cabriite (Pd2CuSn): theory against experiment

Density: calculated: r2SCAN meta-GGA 10.61 g/cm³ | lab: 10.7 g/cm³ (cabriite, calculated from measured cell, X-ray); 11.1 g/cm³ (cabriite)